Calculated properties

Formula; Symmetry; Case; Theory; Remark; Result; lab value
NiAs-type BiPt; -; -; rSCAN; -; average DOS within approximately ±0.2 eV of the Fermi level 0.453 states/eV per atom; -
CdC2Se2; No. 7; -; PBEsol+D3(BJ); doubtful; average DOS within approximately ±0.2 eV of the Fermi level 0.073 states/eV per atom; -
NiSe; No. 131; +1.5% uniaxial strain along [001]; LDA+SOC; doubtful: the average over energy may be far from the value at the Fermi level itself, and can even change the other way; average DOS within approximately ±0.2 eV of the Fermi level 0.748 states/eV per atom; -
TiNbGe2; No. 65; -; DFT-PBEsol; -; "average DOS within approximately ±0.2 eV of the Fermi level 0.533 states/eV per atom; average Fermi velocity 4.084 10⁵ m/s"; -
Ti3VSi3Ge; No. 6; +2% biaxial strain in the (010) plane; DFT-PBE; -; average DOS within approximately ±0.2 eV of the Fermi level 0.631 states/eV per atom; -
MnBC; No. 187; -; DFT-PBE; -; "average DOS within approximately ±0.2 eV of the Fermi level 0.310 states/eV per atom; average Fermi velocity 4.709 10⁵ m/s; electron spin polarization in an energy window around E_F -42.28 %; maximum local spin moment 3.392 μ_B"; -
MnGeO2; No. 99; -; rev-vdW-DF2; -; "average DOS within approximately ±0.2 eV of the Fermi level 0.315 states/eV per atom; average Fermi velocity 3.594 10⁵ m/s; electron spin polarization in an energy window around E_F 2.92 %; maximum local spin moment 3.455 μ_B"; -
Ag2CuSn; Pmn21; +6.75% shear strain between [001] and [100]; DFT-PBE; -; "average DOS within approximately ±0.2 eV of the Fermi level 0.279 states/eV per atom; strain energy 8.397 meV per atom; shear stress 2.181 GPa"; -
TaMoSeTe3; -; two-dimensional crystal; rVV10; -; average DOS within approximately ±0.2 eV of the Fermi level 0.742 states/eV per atom; -
NiCu2Zn; No. 123; +3% uniaxial strain along [001]; DFT-PBE; -; "average DOS within approximately ±0.2 eV of the Fermi level 0.309 states/eV per atom; strain energy 3.925 meV per atom; applied uniaxial stress (σ > 0 for tension) 3.435 GPa"; -
B2 CoAl; -; -; DFT-PBEsol; -; "average DOS within approximately ±0.2 eV of the Fermi level 0.406 states/eV per atom; average Fermi velocity 2.955 10⁵ m/s; VRH shear modulus G 118.7 GPa; E_Hill 295.8 GPa; elastic tensor component C11 303.3 GPa; elastic tensor component C12 139.5 GPa"; Young's modulus 294 GPa (B2)
MoPt5; No. 8; +3% biaxial strain in the (001) plane; rSCAN; -; average DOS within approximately ±0.2 eV of the Fermi level 0.863 states/eV per atom; -
WMoCo6; No. 187; +1% biaxial strain in the (0001) plane, other dimensions held; RPBE; -; "average DOS within approximately ±0.2 eV of the Fermi level 0.721 states/eV per atom; electron spin polarization in an energy window around E_F -11.09 %; maximum local spin moment 0.331 μ_B"; -
Cu2AuSn; Fm-3m; -; LAK; -; "average DOS within approximately ±0.2 eV of the Fermi level 0.240 states/eV per atom; average Fermi velocity 12.14 10⁵ m/s"; -
Ti2Sn; No. 194; +1% biaxial strain in the (0001) plane, other dimensions held; TPSS; doubtful; average DOS within approximately ±0.2 eV of the Fermi level 0.589 states/eV per atom; -
body-centered cubic Mo; -; -; DFT-PBE; -; "average DOS within approximately ±0.2 eV of the Fermi level 0.642 states/eV per atom; average Fermi velocity 7.876 10⁵ m/s; VRH shear modulus G 120.1 GPa; E_Hill 311.9 GPa; elastic tensor component C11 462.9 GPa; elastic tensor component C12 156.7 GPa"; shear modulus 116 GPa (bcc), Young's modulus 329 GPa (wire), C11 460 GPa (bcc), C12 176 GPa (bcc, single crystal, 298 K)
InGa3N3As; P3m1; -1.2% uniaxial strain along [0001]; DFT-PBEsol; -; "average DOS within approximately ±0.2 eV of the Fermi level 0.113 states/eV per atom; strain energy 1.369 meV per atom; applied uniaxial stress (σ > 0 for tension) -2.197 GPa"; -
CrAs; No. 194; -; DFT-PBE; -; "average DOS within approximately ±0.2 eV of the Fermi level 0.595 states/eV per atom; average Fermi velocity 4.211 10⁵ m/s; electron spin polarization in an energy window around E_F 26.35 %; maximum local spin moment 2.392 μ_B"; CrAs (phase not stated): ordered moment 1.7 μB (for Cr, helimagnetic, ambient pressure, neutron diffraction)
Cd2SSe; No. 123; -; WC; -; average DOS within approximately ±0.2 eV of the Fermi level 0.112 states/eV per atom; -
Nb3WMo3; R3m; +3% biaxial strain in the (0001) plane, other dimensions held; DFT (LDA); -; average DOS within approximately ±0.2 eV of the Fermi level 0.855 states/eV per atom; -
Pd6GeSi2; No. 189; +1% uniaxial strain along [11-20]; DFT-PBEsol; -; "average DOS within approximately ±0.2 eV of the Fermi level 0.224 states/eV per atom; strain energy 0.446 meV per atom; applied uniaxial stress (σ > 0 for tension) 0.969 GPa"; -
WC-type MoN; -; -; BLYP; -; "average DOS within approximately ±0.2 eV of the Fermi level 0.547 states/eV per atom; average Fermi velocity 6.215 10⁵ m/s"; -
Ti2Mo2VN5; No. 107; -; DFT-PBEsol; -; average DOS within approximately ±0.2 eV of the Fermi level 0.492 states/eV per atom; -
Ni2GaSb; No. 31; +2.4% biaxial strain in the (001) plane; DFT-r2SCAN; -; average DOS within approximately ±0.2 eV of the Fermi level 0.300 states/eV per atom; -